{"formula": "K5CuO2S", "sg": "P4/mmm", "xc": "hybrid DFT (HSE06)", "calculated direct band gap [eV]": 2.79}
{"formula": "La₂FeGaO₆ (lanthanum iron gallium oxide)", "sg": "P2₁/c, no. 14", "xc": "r2SCAN+U", "calculated direct band gap [eV]": 2.41}
{"formula": "Ge₄TeSe₃", "sg": "R3m, no. 160", "xc": "hybrid DFT (HSE06)", "calculated direct band gap [eV]": 0.39, "calculated band-gap energy (incl. SOC) [eV]": 0.24}
{"formula": "TlPbCuAs₂S₅", "sg": "P1̄, no. 2", "xc": "hybrid DFT (HSE06)", "calculated direct band gap [eV]": 2.23}
{"formula": "hexagonal InGaO₃", "xc": "hybrid DFT (HSE06)", "calculated direct band gap [eV]": 3.55, "calculated band-gap energy (incl. SOC) [eV]": 3.31, "experimental value": "InGaO3 (β-Ga2O3 type, C2/m): band gap = 3.3 eV (approximate)"}
{"formula": "CaNbO₄ (calcium niobium oxide)", "sg": "P2₁/c, no. 14", "xc": "HSEsol", "calculated direct band gap [eV]": 4.29, "calculated band-gap energy (incl. SOC) [eV]": 4.23, "ρ [g/cm³]": 4.57, "decomposition energy ΔEd (compound minus competing phases) [meV/atom]": 86}
{"formula": "CsBi₂CuS₄ (cesium bismuth copper sulfide)", "sg": "Cmc2₁, no. 36", "xc": "hybrid DFT (HSE06)", "calculated direct band gap [eV]": 1.27, "calculated band-gap energy (incl. SOC) [eV]": 0.63}
{"formula": "Sr₂ZnS₃ (strontium zinc sulfide)", "sg": "Pnma, no. 62", "xc": "hybrid DFT (HSE06)", "calculated direct band gap [eV]": 3.34}
{"formula": "GaAl₂P₃ (gallium aluminum phosphide)", "sg": "Cc, no. 9", "xc": "hybrid DFT (HSE06)", "calculated direct band gap [eV]": 2.63, "calculated band-gap energy (incl. SOC) [eV]": 2.26}
{"formula": "InAsS3", "sg": "Cmc21", "xc": "hybrid DFT (HSE06)", "calculated direct band gap [eV]": 2.06, "calculated band-gap energy (incl. SOC) [eV]": 1.48}
{"formula": "Rb₂HfW₃O₁₂ (rubidium hafnium tungsten oxide)", "sg": "R3̄m, no. 166", "xc": "hybrid DFT (HSE06)", "calculated direct band gap [eV]": 4.01}
{"formula": "CaLa2S2F4", "sg": "I4/mmm", "xc": "hybrid DFT (HSE06)", "calculated direct band gap [eV]": 2.66}